DFT results

1. clean NiSi(010) (Pnma setting, b the shortest axis), surface Ni atom (bonded to 4 Si, and to O of the adsorbate; 0.1 Å above the adsorbate-free surface's top heavy atom) beside intact adsorbed RuO4, coverage 0.89 per nm²: PBEsol ΔSCF on r2SCAN+rVV10 geometries (remark: its lab check passed, but had no case like this; the thin slab distorts; the surface is metastable, as it has a lower form; partly dissociated, with a bond stretched by over 18%; its calibration, in a metal, may not carry over; at best metastable, as a reacted form is lower) Ni 2p3/2 core-electron binding energy (CEBE) from EF on a scale anchored to one measured line 853.28 eV
2. bare NiAl(110), surface Ni atom (bonded to 6 Al and 4 Ni, and to C of the adsorbate; 0.1 Å below the adsorbate-free surface's top heavy atom) beside intact adsorbed HCOOH, coverage 1.08 per nm²: r2SCAN ΔSCF on r2SCAN+rVV10 geometries (remark: its lab check passed, but had no case like this) Ni 2p3/2 core-electron binding energy (CEBE) from EF on a scale anchored to one measured line 853.12 eV, Ni 2p3/2 CLS relative to the substrate component 0.25 eV, Ni 2p3/2 XPS shift due to initial-state effects, measured from the substrate's own peak 0.30 eV, ΔBE_final(Ni 2p3/2) vs. substrate peak -0.05 eV